Simulation summary

Crystal; Space group; System; Theory; WF [eV]
orthorhombic NbW; Cmmm; (111) facet; r²SCAN+rVV10; 4.70
hexagonal ZrPdZn; P63/mmc; (10-13) facet; r2SCAN; 3.88
Hf5ZrC6; C2/m; (131) surface; r2SCAN; 4.13
monoclinic Zr3Ga3Al; C2/m; (001) facet; r2SCAN; 4.72